second intermediate in the aqueous cleavage of the Ge-Si bond of Ge(SiH3)(OH)2-SiH3 (a cluster model of SiGe) by F⁻, 4 further explicit waters, etchant at 1 mol/L, associative path; at this point: with the bond broken and a new group on the center by B3LYP-D4/C-PCM -> Ge–Si(leaving group) distance 3.931 angstrom, length of the new Ge-F bond 1.792 angstrom, ∠(new ligand–central atom–leaving group) 150 degrees
transition state in the aqueous oxidation of the Ge-Si bond of GeH2(SiH3)-SiH3 (a cluster model of SiGe) by peracetic acid with HF, 3 further explicit waters, etchant at 1 mol/L, its parts already together, one-step oxidation; at this point: Ge-O forms, Si-O forms, Ge-Si breaks, O-O breaks and 2 H transfers by B3LYP-D4/C-PCM -> Ge–Si(leaving group) distance 2.492 angstrom, magnitude of the imaginary frequency ν‡ 528 cm^-1, Ge···O distance for the bond being formed 2.698 angstrom, angle between the forming bond and the leaving-group bond 42 degrees
transition state in the aqueous cleavage of the Ge-Si bond of Ge(SiH3)3-SiH3 (a cluster model of SiGe) by HF2⁻, 3 further explicit waters, etchant at 1 mol/L, direct path with no adduct; at this point: Si-F forms, Ge-F forms, Ge-Si breaks and H transfer by B3LYP-D4/C-PCM -> Ge–Si(leaving group) distance 3.394 angstrom, magnitude of the imaginary frequency ν‡ 153 cm^-1, Ge···F distance for the bond being formed 1.908 angstrom, angle between the forming bond and the leaving-group bond 168 degrees
transition state in the aqueous cleavage of the Ge-Si bond of GeH2(SiH3)-SiH3 (a cluster model of SiGe) by HF, 3 further explicit waters, etchant at 1 mol/L, direct path with no adduct; at this point: Ge-F forms, Ge-O forms, Ge-Si breaks and H transfer by B3LYP-D4/C-PCM -> Ge–Si(leaving group) distance 3.300 angstrom, magnitude of the imaginary frequency ν‡ 572 cm^-1, Ge···F distance for the bond being formed 1.851 angstrom, angle between the forming bond and the leaving-group bond 165 degrees
the third transition state in the aqueous cleavage of the Ge-Si bond of GeH(OH)2-SiH3 (a cluster model of SiGe) by HF, 3 further explicit waters, etchant at 1 mol/L, associative path; at this point: 2 H transfers by B3LYP-D4/C-PCM -> Ge–Si(leaving group) distance 4.221 angstrom, magnitude of the imaginary frequency ν‡ 530 cm^-1
intermediate in the aqueous cleavage of the Ge-Si bond of Ge(OSiH3)2(SiH3)-SiH3 (a cluster model of SiGe under its native oxide) by HF, 3 further explicit waters, etchant at 1 mol/L, associative path; at this point: adduct by B3LYP-D4/C-PCM -> Ge–Si(leaving group) distance 2.388 angstrom, length of the new Ge-F bond 2.157 angstrom, ∠(new ligand–central atom–leaving group) 82 degrees
second transition state in the aqueous oxidation of the Ge-Si bond of Ge(GeH3)(SiH3)(OH)-SiH3 (a cluster model of SiGe) by peracetic acid, 3 further explicit waters, etchant at 1 mol/L, multistep oxidation; at this point: H transfer by B3LYP-D4/C-PCM -> Ge–Si(leaving group) distance 2.415 angstrom, magnitude of the imaginary frequency ν‡ 474 cm^-1
second transition state in the aqueous oxidation of the Ge-Si bond of Ge(GeH3)2(OH)-SiH3 (a cluster model of SiGe) by peracetic acid, 3 further explicit waters, etchant at 1 mol/L, multistep oxidation; at this point: Ge-O forms, Ge-Si breaks and O-O breaks by B3LYP-D4/C-PCM -> Ge–Si(leaving group) distance 2.486 angstrom, magnitude of the imaginary frequency ν‡ 419 cm^-1, Ge···O distance for the bond being formed 2.692 angstrom, angle between the forming bond and the leaving-group bond 41 degrees
second saddle point on the path by which F⁻ cleaves the Ge–Si bond of the SiGe model compound Ge(SiH₃)(OH)₂-SiH₃ in water, 6 further explicit waters, etchant at 1 mol/L, direct path with no adduct; at this point: H transfer by B3LYP-D4/C-PCM -> Ge–Si(leaving group) distance 4.042 angstrom, magnitude of the imaginary frequency ν‡ 1027 cm^-1
the first intermediate in the aqueous oxidation of the Ge-Si bond of Ge(SiH3)(OH)2-SiH3 (a cluster model of SiGe) by H2O2, 6 further explicit waters, etchant at 1 mol/L, multistep oxidation; at this point: with the bond whole by B3LYP-D4/C-PCM -> Ge–Si(leaving group) distance 2.965 angstrom
first intermediate in the aqueous oxidation of the Ge-Si bond of Ge(SiH3)F2-SiH3 (a cluster model of SiGe) by peracetic acid, 3 further explicit waters, etchant at 1 mol/L, multistep oxidation; at this point: with the bond whole by B3LYP-D4/C-PCM -> Ge–Si(leaving group) distance 2.949 angstrom
first intermediate in the aqueous cleavage of the Ge-Si bond of Ge(SiH3)(OH)2-SiH3 (a cluster model of SiGe) by F⁻, 1 further explicit water, etchant at 1 mol/L, associative path; at this point: adduct by B3LYP-D4/C-PCM -> Ge–Si(leaving group) distance 2.388 angstrom, length of the new Ge-F bond 2.315 angstrom, ∠(new ligand–central atom–leaving group) 79 degrees
transition state in the aqueous cleavage of the Ge-Si bond of GeH2(SiH3)-SiH3 (a cluster model of SiGe) by acid hydrolysis with H3O⁺, 3 further explicit waters, etchant at 1 mol/L, direct path with no adduct; at this point: Ge-O forms, Ge-Si breaks and 2 H transfers by B3LYP-D4/C-PCM -> Ge–Si(leaving group) distance 2.784 angstrom, magnitude of the imaginary frequency ν‡ 1434 cm^-1, Ge···O distance for the bond being formed 2.260 angstrom, angle between the forming bond and the leaving-group bond 166 degrees
gaseous Ge(SiH3)2⁺, doublet, cation of: bis(silyl)germanium by ωB97X-D3(BJ) -> germanium–silicon distance (centre to ligand) 2.416 angstrom, angle Si-Ge-Si 127 degrees
intermediate in the aqueous cleavage of the Ge-Si bond of GeH-Si at a corner of a ten-atom cage cut from silicon and capped with H, as on a (111) face, with Si elsewhere (a cluster model of SiGe) by water, 3 further explicit waters, in pure water, direct path with no adduct; at this point: with the bond broken and a new group on the center by B3LYP-D4/C-PCM -> Ge–Si(leaving group) distance 4.085 angstrom, length of the new Ge-O bond 1.915 angstrom, ∠(new ligand–central atom–leaving group) 47 degrees
second TS in the Ge-Si bond-breaking reaction of the SiGe model cluster GeH(GeH₃)(SiH₃)-SiH₃ with OH⁻(aq), 3 further explicit waters, etchant at 1 mol/L, direct path with no adduct; at this point: H transfer by B3LYP-D4/C-PCM -> Ge–Si(leaving group) distance 4.113 angstrom, magnitude of the imaginary frequency ν‡ 1230 cm^-1
first transition state in the aqueous oxidation of the Ge-Si bond of Ge(SiH3)(OH)2-SiH3 (a cluster model of SiGe) by HO2⁻, no further explicit waters, etchant at 1 mol/L, multistep oxidation; at this point: Si-O forms by B3LYP-D4/C-PCM -> Ge–Si(leaving group) distance 2.404 angstrom, magnitude of the imaginary frequency ν‡ 100 cm^-1
first intermediate in the aqueous oxidation of the Ge-Si bond of GeH2(SiH3)-SiH3 (a cluster model of SiGe) by H2O2 with NH3, 3 further explicit waters, etchant at 1 mol/L, its parts already together, multistep oxidation; at this point: with the bond whole by B3LYP-D4/C-PCM -> Ge–Si(leaving group) distance 2.423 angstrom
transition state in the aqueous cleavage of the Ge-Si bond of Ge(SiH3)2(OH)-SiH3 (a cluster model of SiGe) by HF2⁻, 3 further explicit waters, etchant at 1 mol/L, direct path with no adduct; at this point: Ge-F forms, Ge-Si breaks and 2 H transfers by B3LYP-D4/C-PCM (remark: a structure keeps a stray imaginary mode) -> Ge–Si(leaving group) distance 3.551 angstrom, magnitude of the imaginary frequency ν‡ 50 cm^-1, Ge···F distance for the bond being formed 1.858 angstrom, angle between the forming bond and the leaving-group bond 171 degrees
the first intermediate in the aqueous cleavage of the Ge-Si bond of Ge(SiH3)F2-SiH3 (a cluster model of SiGe) by F⁻, 3 further explicit waters, etchant at 1 mol/L, associative path; at this point: adduct by B3LYP-D4/C-PCM -> Ge–Si(leaving group) distance 2.398 angstrom
the first transition state in the aqueous cleavage of the Ge-Si bond of Ge(SiH3)(OH)2-SiH3 (a cluster model of SiGe) by HF with H3O⁺, 3 further explicit waters, etchant at 1 mol/L, its parts already together, associative path; at this point: Ge-F forms and H transfer by B3LYP-D4/C-PCM -> Ge–Si(leaving group) distance 2.394 angstrom, magnitude of the imaginary frequency ν‡ 138 cm^-1, Ge···F distance for the bond being formed 2.363 angstrom, angle between the forming bond and the leaving-group bond 81 degrees
first transition state in the aqueous oxidation of the Ge-Si bond of Ge(SiH3)(OH)2-SiH3 (a cluster model of SiGe) by H2O2 with HF, 3 further explicit waters, etchant at 1 mol/L, its parts already together, multistep oxidation; at this point: Ge-F forms and 2 H transfers by B3LYP-D4/C-PCM -> Ge–Si(leaving group) distance 2.394 angstrom, magnitude of the imaginary frequency ν‡ 682 cm^-1, Ge···F distance for the bond being formed 2.376 angstrom, angle between the forming bond and the leaving-group bond 78 degrees
fourth intermediate in the aqueous oxidation of the Ge-Si bond of Ge(SiH3)(OH)2-SiH3 (a cluster model of SiGe) by H2O2 with HF, 3 further explicit waters, etchant at 1 mol/L, its parts already together, multistep oxidation; at this point: with the bond broken and nothing in its place by B3LYP-D4/C-PCM -> Ge–Si(leaving group) distance 4.974 angstrom
transition state in the aqueous cleavage of the Ge-Si bond of GeH(GeH3)(SiH3)-SiH3 (a cluster model of SiGe) by HF2⁻, 3 further explicit waters, etchant at 1 mol/L, direct path with no adduct; at this point: Si-F forms, Ge-F forms, Ge-Si breaks and H transfer by B3LYP-D4/C-PCM -> Ge–Si(leaving group) distance 3.373 angstrom, magnitude of the imaginary frequency ν‡ 495 cm^-1, Ge···F distance for the bond being formed 1.897 angstrom, angle between the forming bond and the leaving-group bond 160 degrees